Calculated properties

Calculations on Ti3Rh5 (Pbam, No. 55) with r²SCAN yield a volume-specific absorption cross-section σ_abs/V of a small sphere in H₂O (400–700 nm) of 7.6 μm²/μm³ and a volume-specific absorption cross-section σ_abs/V of a small sphere in H₂O (700–1350 nm) of 3.5 μm²/μm³.
Calculations on Rh2ZnGa (P4/mmm) with r²SCAN yield a real dielectric function ε1(633 nm) of 1.6 and an ε2 at 633 nm of 16.
With r2SCAN+rVV10, we obtain for C4H10Cl4O2W (Cc, No. 9) a magnetization of 0.090 T.
With r²SCAN, we obtain for La2Pt4Al5 (Fmmm) a ΔHf of -1.08 eV per atom.
With r²SCAN, we obtain for Mn3Ga (P4mm, No. 99) an avg. Bader charge (Mn) of 0.18 e and an avg. Bader charge (Ga) of -0.55 e.
Calculations on CaEu2AsCl3 (P4/mmm, No. 123) with r2SCAN+rVV10 yield a L* of 49, a redness (a*) of -1, a CIE b* of 2 and a C* of 2.
With r2SCAN+rVV10 shifted to the HSE06 gap, we obtain for K4CdAsP (R3m, No. 160) a refractive index n (λ → ∞) of 2.30, a clamped-ion dielectric permittivity ε(∞) of 5.27, a real part of the complex refractive index at 589 nm of 2.86, an optical birefringence (λ → ∞) of 0.590, a double refraction for 589 nm light of 0.990 and an energy at which direct absorption first reaches 1 per micrometre of 2.06 eV.
Calculations on La3Rh4Zn7 (C2/m, No. 12) with r²SCAN yield an ωp of 3.37 eV, a Fermi velocity vF (rms) of 4.23 ×10⁵ m/s, a ρ·λ of 19.5 ×10⁻¹⁶ Ω m², a minimum plasma frequency of 2.17 eV, a max. plasma freq. of 3.86 eV and a ρ0λ along the best axis of 15.0 ×10⁻¹⁶ Ω m².
Calculations on NaAg2AlF8 (C2/m) with r²SCAN yield a total magnetic moment per atom of 0.00 μB per atom.
Calculations on La3Ag4P4O2 (I4/mmm, No. 139) with r²SCAN yield a nearest-neighbour P–P distance of 2.19 Å, a La–O nearest-neighbor distance of 2.39 Å, an Ag–P nearest-neighbor distance of 2.53 Å and a La–P nearest-neighbor distance of 3.14 Å.
Calculations on NaTl2UI8 (P2/m) with r2SCAN+U yield a maximum spin moment within an atomic sphere of 1.67 μ_B.
Calculations on Mn4Fe8GeSi3 (R-3m, No. 166) with r²SCAN yield an ωp of 2.93 eV, a Fermi velocity vF (rms) of 2.56 ×10⁵ m/s, a ρ·λ of 16.2 ×10⁻¹⁶ Ω m², a minimum plasma frequency of 0.72 eV, a max. plasma freq. of 3.55 eV and a ρ0λ along the best axis of 11.1 ×10⁻¹⁶ Ω m².
Calculations on Ta2CSe2 (R-3m, No. 166) with r2SCAN+rVV10 yield a shear modulus of 40.2 GPa, an E of 101 GPa, a Poisson's ratio (μ) of 0.26, a density ρ of 10.1 g/cm^3, a bulk modulus (K) of 49.8 GPa and an elastic anisotropy (universal index) of 10.
Calculations on Ti2Nb2Mo3 (C2/m, No. 12) with r²SCAN yield a Nb–Mo nearest-neighbor distance of 2.69 Å and a Ti–Mo nearest-neighbor distance of 2.72 Å.
With r²SCAN, we obtain for Pd4AgP (C2/c, No. 15) a worst-axis ρ0λ of 22.9 ×10⁻¹⁶ Ω m².
With r²SCAN, we obtain for Be2TeSe (P-4m2, No. 115) an incompressibility of 68 GPa.
With r²SCAN, we obtain for HoAsSe (Pnma, No. 62) a g(EF) of 0.008 per eV per atom.
With r²SCAN, we obtain for V2Ru3Pt3 (Pmmm, No. 47) an average imaginary part of the interband relative permittivity (800–2500 nm) of 69.
With r²SCAN, we obtain for EuHBr (P4/nmm, No. 129) a shear modulus of 23.7 GPa, an E of 58.8 GPa, a Poisson's ratio (μ) of 0.24, a density ρ of 6.21 g/cm^3, a bulk modulus (K) of 35.8 GPa and an elastic anisotropy (universal index) of 1.2.
Calculations on Li6Te2S (I4/mmm) with r²SCAN yield a CBM effective mass of 0.40 m0.
With HSE06, we obtain for C26H39Cl2N2O4Sc (C2, No. 5) a theoretical direct gap Eg^dir of 4.27 eV and a theoretical band gap including spin-orbit coupling of 4.26 eV.
With r2SCAN+U, we obtain for Ba3Ti2NbO9 (P-3m1, No. 164) an occupation n_2p per O atom of 5.0 and a barycentre of the filled part of the O 2p band referenced to the Fermi energy of -4.86 eV.
With r²SCAN, we obtain for CaPtZn (Cmcm) a g(EF) of 0.37 per eV per atom.
Calculations on TiZnSn (Amm2) with r²SCAN yield a theoretical band gap including spin-orbit coupling of 0.00 eV.
With r2SCAN+rVV10, we obtain for CoN2Se2 (C2/m, No. 12) an avg. Bader charge (Co) of 0.55 e, an avg. Bader charge (N) of -0.01 e and an avg. Bader charge (Se) of -0.26 e.
With r²SCAN, we obtain for PdRuF6 (P-31c, No. 163) a Vzz(Ru) of 19.2 ×10²¹ V/m², an asymmetry parameter of the electric field gradient at Ru of 0.70, a modulus of the ruthenium nuclear quadrupole coupling e²Qq/h of 214 MHz, a highest pure quadrupole resonance frequency of ruthenium of 59.4 MHz, a Vzz(F) of 15.5 ×10²¹ V/m² and an asymmetry parameter of the electric field gradient at F of 0.34.
Calculations on LiGeF3 (R-3, No. 148) with r2SCAN+rVV10 yield a CBM effective mass of 1.20 m0.
Calculations on Ta4Rh5Sb5 (I-4, No. 82) with r²SCAN yield a theoretical band gap Eg of 1.17 eV.
With r²SCAN, we obtain for ZrNiSb (P-6m2, No. 187) an average imaginary part of the interband relative permittivity (800–2500 nm) of 18.
Calculations on ZrP2 (I4/mcm, No. 140) with r²SCAN yield a real dielectric function ε1(633 nm) of 15 and an ε2 at 633 nm of 9.5.
With r2SCAN+rVV10 shifted to the HSE06 gap, we obtain for C8H9NO2 (P21/c, No. 14) a refractive index nb at 589 nm of 1.65, a n (λ = 589 nm, E at 17° to c) of 1.85 and a real part of the refractive index at 589 nm with the electric field 15° off the a axis of 2.16.
With r²SCAN, we obtain for Ti4SiN2 (Cmcm, No. 63) an interband ε2 at 3 eV of 14 and an interband ε2 at 5 eV of 8.4.